{"formula": "ScZrAuIn", "sg": "P4mm", "xc": "r2SCAN", "mean Bader basin volume (Sc) [Å³]": 12.1, "mean Bader basin volume (Zr) [Å³]": 16.8, "mean Bader basin volume (Au) [Å³]": 26.2, "mean Bader basin volume (In) [Å³]": 27.9}
{"formula": "K₂UO₂Se₂", "sg": "C2/m", "xc": "r2SCAN", "mean Bader basin volume (K) [Å³]": 21.2, "mean Bader basin volume (U) [Å³]": 17.2, "mean Bader basin volume (O) [Å³]": 17.2, "mean Bader basin volume (Se) [Å³]": 40.2}
{"formula": "Er₂FeSi₂", "sg": "C2/m", "xc": "r2SCAN", "mean Bader basin volume (Er) [Å³]": 16.4, "mean Bader basin volume (Fe) [Å³]": 15.8, "mean Bader basin volume (Si) [Å³]": 22.4}
{"formula": "MoAlSi", "sg": "P3₂12", "xc": "r2SCAN", "mean Bader basin volume (Mo) [Å³]": 18.9, "mean Bader basin volume (Al) [Å³]": 6.5, "mean Bader basin volume (Si) [Å³]": 17.1}
{"formula": "Zr₄Ti₂C₃Sb₃", "sg": "C2/c", "xc": "r2SCAN", "mean Bader basin volume (Zr) [Å³]": 13.6, "mean Bader basin volume (Ti) [Å³]": 10.2, "mean Bader basin volume (C) [Å³]": 15.1, "mean Bader basin volume (Sb) [Å³]": 28.0}
{"formula": "ZnV₂O₆", "sg": "P1̄", "xc": "r2SCAN", "mean Bader basin volume (Zn) [Å³]": 8.4, "mean Bader basin volume (V) [Å³]": 6.9, "mean Bader basin volume (O) [Å³]": 13.0}
{"formula": "CsPa₂S₅", "sg": "Immm", "xc": "r²SCAN+rVV10", "mean Bader basin volume (Cs) [Å³]": 33.0, "mean Bader basin volume (Pa) [Å³]": 19.1, "mean Bader basin volume (S) [Å³]": 27.3}
{"formula": "CaPdGaGe₂", "sg": "I4̄m2", "xc": "r2SCAN", "mean Bader basin volume (Ca) [Å³]": 14.1, "mean Bader basin volume (Pd) [Å³]": 21.2, "mean Bader basin volume (Ga) [Å³]": 16.6, "mean Bader basin volume (Ge) [Å³]": 21.5}